Crystal & Symmetry & System & Method & Remark & Result \\
\hline
acid-promoted hydrolysis of the Zr–N linkage in Zr(OH)$_{3}$-NH$_{2}$, a molecular model of surface-oxidised zirconium nitride, by H$_{3}$O⁺ in the aqueous phase & - & explicit solvation by 3 extra waters, 1 molar etchant, hydrolytic mechanism & r2SCAN-D4/SMD//B3LYP-D4 & this method missed its lab check; includes the metal's uptake of water; the metal may hold too few waters & ΔG(TS) relative to separated reactants (Zr–N bond breaking, H transfer, 25 °C) -68.4 kJ/mol; ΔG(separated reactants → product complex) at 25 °C -128.5 kJ/mol \\
diamond (C) & - & Al-vacancy complex (Al$_\text{C}$–V$_\text{C}$), charge -1, spin 1, about D3d symmetry, nucleus: C with 3 C at 1.51 to 1.52 Å and 1 Al at 2.02 Å, with the most spin, mean of 6 alike & HSE06 hybrid DFT & - & principal ¹³C hyperfine coupling constant of smallest magnitude 33.4 MHz; intermediate-magnitude principal value of the ¹³C hyperfine tensor 33.6 MHz; ¹³C hyperfine principal value A$_{zz}$ (largest in magnitude) 74.7 MHz; core spin-polarisation contribution to the ¹³C Fermi contact term -15.4 MHz \\
bare monoclinic-phase HfO$_{2}$ (001) substrate & - & Cl atom (bonded to Hf, and to 2 Hf of the surface) of intact adsorbed HfCl4, at a coverage of 0.95/nm² & r2SCAN ΔSCF on r2SCAN+rVV10 geometries & not checked against measurements; the surface is metastable, as it has a lower form; partly dissociated, with a bond stretched by over 18%; a bond of the surface opens & Cl 2p3/2 core-electron binding energy shift (ΔCEBE) relative to Cl bound to Hf in an isolated HfCl$_{4}$ molecule -1.11 eV; initial-state component of the Cl 2p3/2 binding energy shift with respect to Cl bound to Hf in gaseous HfCl$_{4}$ 0.29 eV; Cl 2p3/2 core-level shift minus its initial-state part, relative to Cl bonded to Hf in gas-phase HfCl$_{4}$ -1.40 eV \\
beta-Ga2O3 & C2/m & Li on Ga's site next to interstitial H, on the Ga site with 4 O neighbours at a mean 1.84 Å, net spin 1 μB at charge 0 and 0 μB at charge -1 & r2SCAN meta-GGA & such values missed their lab check & effective harmonic phonon energy of the q = 0 potential energy curve in the 0/-1 configuration coordinate diagram 33 meV; Franck–Condon energy E$_{FC}$ in final charge state -1, from the ground-state geometry of initial charge state 0 1.15 eV; dimensionless Huang–Rhys coupling constant S for the defect relaxing in charge state -1 from its charge 0 geometry 25; effective harmonic phonon energy of the q = -1 potential energy curve in the 0/-1 configuration coordinate diagram 41 meV; free-to-bound emission linewidth at 0 K (electron capture in charge state 0) 0.61 eV \\
(Ga, Gd)-codoped w-AlN with Ga on 16.7% and Gd on 16.7% of cation sites & - & zero stress, single Al$_{32}$Ga$_{8}$Gd$_{8}$N$_{48}$ SQS, lowest-energy unconstrained switching path found, 48 f.u. reversed & DFT (PBEsol) & not checked against measurements & ΔE$_{sw}$ (switching barrier) 66.1 meV per formula unit \\
the first intermediate in the aqueous cleavage of the Si-N bond of Si(OSiH3)2(NH2)-NHSiH3 (a cluster model of silicon oxynitride) by HF2⁻ with NH4⁺ & - & 3 further explicit waters, etchant at 1 mol/L, its parts already together, associative path; at this point: adduct & ωB97M-V/SMD//B3LYP-D4 & - & Wiberg bond index of the Si–N bond to the leaving group 0.76; intrinsic atomic orbital partial charge on the central silicon atom 1.83 e; IAO charge on the leaving N -1.18 e; WBI(Si–F, new bond) 0.46 \\
aqueous Si-N bond scission in SiF$_{3}$-NHSiF$_{3}$ (a cluster representing silicon nitride) by HF in the presence of H$_{3}$O⁺ & - & 3 extra explicit H2O, [preassociated etchant] = 1 M, associative mechanism & B3LYP-D4/C-PCM & this method missed its lab check; rough, as its top isn't a saddle; ωB97M-V's Si-N barriers are far below those from measured etch rates & ΔG at 25 °C from the lower to the upper of the two points defining the ωB97M-V barrier 21.4 kJ/mol \\
vapor-phase oxidative addition (OA) step RuCl4 + N2H4 → Ru(NH2)2Cl4 & - & - & r2SCAN-D4//ωB97X-D3(BJ) & the same calculation in ωB97M-V missed its lab check on transition metals' reaction enthalpies; a ground state's spin is unsure; spin-contaminated; a species has a lower, rearranged form; the path may end in a higher isomer of the product & ΔH$_{rxn}$ at 298 K -73.3 kJ/mol \\